Simulation summary

| formula | symmetry | system | functional | remark | result |
|---|---|---|---|---|---|
| surface reaction MoF<sub>5</sub>_ads → MoF<sub>4</sub>_ads + F_ads on Mo(110) with 10.7 × 10¹⁴ cm⁻² of preadsorbed O | - | slab area 1.12 × 10⁻¹⁴ cm² per cell | harmonic transition-state theory on optB88-vdW//rev-vdW-DF2 | the same calculation in rev-vdW-DF2 missed its lab check on clean surfaces' barriers; the layer has a lower arrangement that the search missed; the barrier may be too high, as the path starts above the reactants' lowest state; the layer rearranges into a higher form than its reference, and a lower one may exist; may be too fast, as any rise to the separated fragments isn't counted | log10 of the reactive sticking coefficient at 300 °C, neglecting site blocking by the layer 0.0 |
| rhombohedral IGZO | R3m | iron dopant on an indium site (Fe<sub>In</sub>), ordered configuration, +2 charge state, 3 unpaired spins, carrier scattering excluded, defect density 1e20 cm⁻³ | HSE06 (partly with r²SCAN force constants) + T-matrix and Boltzmann transport | the same calculation in r2SCAN missed its lab check on dopants that give free carriers; the defect's scattering is probably a little low; leaves out scattering by the defect's spin or reorientation; the change in the bonds probably reaches beyond the atoms calculated; the real, disordered material conducts heat much less well | κ<sub>L</sub> ∥ c at room temperature 15.1 W/(m K) |
| hydroxylated (-111) surface of monoclinic HfO<sub>2</sub> with 2.3 terminal OH/nm² and 2.3 bridging OH/nm² | - | band of the O-H stretch of OH bonded to two Hf (one mode per cell) at the reacting site after the step O-H* + O-MoO2Cl* → (O)2MoO2* + HCl (earlier: MoO2Cl2 binds at O-H and loses Cl as HCl), computational cell 1.3 nm² in area | rev-vdW-DF2 | not checked against measurements; other bonds also changed, which the equation doesn't show; the product may have lower forms | IR band intensity per simulation cell (electric field along the surface normal) 30 km/mol |
| gaseous SiMe3Br | - | name: bromotrimethylsilane | G0W0@ωB97X-D3(BJ)//ωB97X-D3(BJ) | - | binding energy of occupied level 1, counted from the highest, with levels of like energy grouped 10.3 eV; binding energy of occupied level 2, counted from the highest, with levels of like energy grouped 11.7 eV; binding energy of occupied level 3, counted from the highest, with levels of like energy grouped 11.7 eV; binding energy of occupied level 4, counted from the highest, with levels of like energy grouped 13.9 eV; binding energy of occupied level 5, counted from the highest, with levels of like energy grouped 14.3 eV; binding energy of occupied level 6, counted from the highest, with levels of like energy grouped 14.8 eV |
| amorphous In-Ga-Zn oxide (In:Ga:Zn = 2:3:1) | - | In atom (bonded to 6 O at 2.06 to 2.39 Å), defect-free, quenched sample 5 | HSE06 on r²SCAN geometries | such values missed their lab check, which had only other elements; a learned potential made the glass | QCC C_Q for In-115 154 MHz |
| the reaction SiCl4* → SiCl3* + Cl* on Ni/Si-terminated NiSi(111) precovered with 2.6 PF3 per nm² | - | 1.16 nm² cell | rev-vdW-DF2 | - | r(Si···Cl) of the scissile bond in the transition structure 2.11 angstrom; ν‡ (magnitude of the imaginary frequency, fixed slab) 102 cm⁻¹; net charge on the adsorbate at the saddle point (Bader partitioning) -0.19 e; zero-point energy correction to the forward activation energy -0.02 eV |
| Si(100)-(2×1), with one OH and one H on each dimer, and every OH on the same side of the row | - | C atom (in C7H6O; bonded to H and 2 C; one of 5 alike) of reacted benzaldehyde (inserted into a surface Si-Si bond), coverage 0.85 per nm² | r²SCAN ΔSCF on r²SCAN+rVV10 geometries | not checked against measurements; the surface is metastable, as it has a lower form; other products may be lower | core-level C 1s binding-energy shift (relative to C bonded to H and 2 C in gaseous benzaldehyde, a mean over 5 such atoms) -1.74 eV; initial-state part of the C 1s shift (relative to C bonded to H and 2 C in gaseous benzaldehyde, a mean over 5 such atoms) -0.57 eV; final-state (screening) part of the C 1s shift (relative to C bonded to H and 2 C in gaseous benzaldehyde, a mean over 5 such atoms) -1.17 eV |
| As vacancy with added H near the interface of Al<sub>2</sub>O<sub>3</sub> on cation-terminated In<sub>0.5</sub>Ga<sub>0.5</sub>As(001) | - | 4.9 Å into In<sub>0.5</sub>Ga<sub>0.5</sub>As from interface 1 (cation-terminated top (001) face of In<sub>0.5</sub>Ga<sub>0.5</sub>As, in contact with Al<sub>2</sub>O<sub>3</sub>) | HSE06 | one site in one model | net spin moment, q = +2 0.00 μB; nearest-neighbor distance of the H atom, to Ga, charge state +2 1.599 angstrom; q<sub>IAO</sub>(H), charge state +2 -0.14 e |